Compound & Space group & Method & Result \\
\hline
cubic Ba$_4$Sr$_4$Zn$_4$TaW$_3$O$_{24}$ & P$\bar{4}$3m & r²SCAN & ρ$_{calc}$ 7.26 g cm⁻³; signed distance to the hull of all other phases (positive above) 32 meV/atom; cohesive energy per atom 5.71 eV per atom; density of states at the Fermi level 0.26 per eV per atom \\
orthorhombic Ca$_2$LaMoO$_5$N & Cmc2$_1$ & r²SCAN & ρ$_{calc}$ 4.44 g cm⁻³; signed distance to the hull of all other phases (positive above) 5 meV/atom; cohesive energy per atom 6.04 eV per atom \\
triclinic Cu$_{16}$Cd$_7$InCmSn$_7$Te$_{24}$S$_8$ & P1 & r²SCAN+rVV10 & ρ$_{calc}$ 6.00 g cm⁻³; signed distance to the hull of all other phases (positive above) 62 meV/atom; cohesive energy per atom 3.32 eV per atom \\
monoclinic HfTi$_2$N$_3$ & C2/c & r²SCAN & ρ$_{calc}$ 8.53 g cm⁻³; signed distance to the hull of all other phases (positive above) 33 meV/atom; cohesive energy per atom 6.92 eV per atom; density of states at the Fermi level 0.41 per eV per atom \\